bare AlN(10-10), reaction Si2H6(g) → SiH3* + SiH3* (dissociative adsorption; SiH3 goes to the N atom and SiH3 to the Al atom) at two bonded surface atoms (bare Al and bare N), computational cell spanning 1.23 nm^2 by HSE06-D3(BJ)//r2SCAN+rVV10 (remark: r2SCAN+rVV10 missed its lab check on barriers; a higher saddle may lie on the way; other bonds change too) => forward energy barrier from the beginning of the minimum-energy path 0.09 eV, transition state energy E_TS referenced to the non-interacting reactants -2.38 eV, reverse barrier 0.71 eV
bare Si(001)-(2×1) surface, biaxial strain +1.5%, reaction SiH3CH3(g) → SiH2CH3* + H* (dissociative adsorption) at the two atoms of one dimer (bare Si and bare Si), 2.44 nm² simulation cell by r2SCAN+rVV10 (remark: this method missed its lab check on barriers) => activation energy from the adsorbed state 0.28 eV, overall energy barrier (largest rise from any state to a later one) 0.28 eV
otherwise H-covered 3C-SiC(001)-2×1, reaction SiCl2(g) + CH3* → CH2(SiHCl2)* (insertion in a surface bond) at a surface Si atom, neighbouring Si site occupied by H, cell area 1.52 nm² by r2SCAN+rVV10 (remark: not checked against measurements) => activation energy from the adsorbed state 1.82 eV, relative energy of the transition state (zero = separated reactants) 1.37 eV, reverse barrier 3.31 eV, overall energy barrier (largest rise from any state to a later one) 1.82 eV
amorphous SiO2 slab terminated with OH at an areal density of 4.1 nm⁻², etch step (*O)SiF3 + FNO(g) → *ONO + SiF4(g) (FNO breaking the last Si-O back bond; once the site has reacted with 2 HF), initial coordination shell of the reacting Si: 3 F at 1.56, 1.57 and 1.57 Å plus 1 O at 1.60 Å, scissile bond 1.60 Å, supercell area 1.45 nm² by RPBE//r2SCAN+rVV10 (remark: r2SCAN+rVV10 missed its lab check on barriers; a lower path may exist; one patch of a glass that a learned potential made; one site of one small amorphous model; the surface is metastable, as it has a lower form) => activation energy from the adsorbed state 0.52 eV, transition state energy E_TS referenced to the free reactants 0.53 eV, transition-state energy relative to the adsorbed products 0.22 eV
hydroxylated monoclinic ZrO2(-111) surface with a bridging OH density of 4.5 nm⁻², reaction O-H* + SiMe3(NMe2) → O-SiMe3* + HNMe2 (first ligand exchange), 1.33 nm² simulation cell by RPBE//r2SCAN+rVV10 (remark: r2SCAN+rVV10 missed its lab check on barriers) => energy barrier from a local minimum to a saddle point, largest along the path 1.25 eV, relative energy of the transition state (zero = separated reactants) 1.45 eV, E_rev‡, largest minimum-to-saddle rise 1.51 eV
otherwise saturated H/Si(110) surface, reaction CH3* + H* → CH4(g) (recombinative desorption) at two top atoms that face each other across a trough (Si-CH3 and Ge-H), computational cell spanning 1.25 nm^2 by rev-vdW-DF2//r2SCAN+rVV10 (remark: r2SCAN+rVV10 missed its lab check on barriers) => forward energy barrier from the beginning of the minimum-energy path 2.37 eV, transition-state energy relative to the adsorbed products 0.77 eV
a-GeS2, reaction Ge-S + NH3 → Ge-NH2 + H-S of one molecule with one Ge-S bond, on average for 3 bonds taken as representative by r2SCAN+rVV10 (remark: barely checked against measurements; a learned potential made the glass; probably about 0.2 eV too low, to judge by coupled cluster on molecules; at some sites a higher saddle may lie on the way; at some sites it includes the molecule's move from another atom, where it may react more easily) => energy barrier relative to the most stable pre-reaction complex at the bond 1.26 eV
hydroxylated bixbyite Y2O3(111), with 3.1 bridging OH per nm², etch step HBr(g) → Br (on 1 Y) + H (on 1 O) (HBr splitting its H-Br bond, starting over Y and O), in-plane supercell area: 1.94 nm2 by r2SCAN+rVV10 (remark: not checked against measurements; no saddle was found) => activation energy referenced to the starting configuration of the path 0.00 eV
β-Si3N4(0001) with mixed NH2 (6.0 per nm²) and NH (6.0 per nm²) termination, reaction N-AlCl2* + NH3 + NH3 → N-AlCl(NH2)* + NH3·HCl (co-reactant's ligand exchange; following N-H* + AlCl3 → N-AlCl2* + HCl; the grafted Al is bonded to one N and two NH2 of the surface), 1.50 nm² simulation cell by r2SCAN+rVV10 (remark: this method missed its lab check on barriers; other bonds change too; the saddle covers only part of the step) => activation energy from an intermediate 0.51 eV, relative energy of the transition state (zero = separated reactants) -0.41 eV, reverse barrier relative to an intermediate state 0.69 eV
θ-TaN(0001) with 1 ML NH on the bulk-continuation N sites, reaction N-H* + SiMe3(NMe2) → N-SiMe3* + HNMe2 (first ligand exchange), 0.89 nm² simulation cell by r2SCAN+rVV10 (remark: this method missed its lab check on barriers; its electronic state is in doubt) => activation energy from the adsorbed state 2.77 eV, relative energy of the transition state (zero = separated reactants) 2.04 eV, barrier for the back reaction of the adsorbed products 2.88 eV, overall reaction barrier, maximum energy rise from any state to a subsequent state, including product desorption 2.77 eV
Ge(110):H (1 H per top Ge), etch step (*Ge)(*GeH)GeCl2 + HCl(g) → (*Ge)GeCl3 + *GeH2 (HCl breaking the Ge-Ge chain bond; once the site has reacted with 1 HCl), lateral cell size: 1.36 nm² by r2SCAN+rVV10 (remark: this method missed its lab check on barriers; a higher saddle may lie on the way; other bonds change too; the saddle covers only a later part of the step) => activation energy from the adsorbed state 1.54 eV, transition state energy E_TS referenced to the free reactants 1.24 eV
bare Ni(111) surface, reaction N2H4 → NHNH2* + H* (dissociative adsorption), 0.83 nm² simulation cell by rev-vdW-DF2//r2SCAN+rVV10 (remark: r2SCAN+rVV10 missed its lab check on barriers) => activation energy from the adsorbed state 0.95 eV, relative energy of the transition state (zero = separated reactants) -0.30 eV, reverse barrier 1.37 eV